DFT results

(100)-oriented BaZnAlSi2 surface (I-4m2, tetragonal), 8.9 Å thick / PBEsol / work function 3.50 eV
Hf2ZnN (R-3m), (11-20) surface, 8.0 Å film / r²SCAN / work function 3.29 eV
PtFeO2, thin film exposing the (11-20) face, ~8 Å thick, indexed on the ordered crystal's axes, outermost Fe replaced by Co / vdW-DF2 / work function 4.79 eV
(010)-oriented Ru4Ni surface (Immm, orthorhombic), 3.7 Å thick / HSE06 / work function 4.78 eV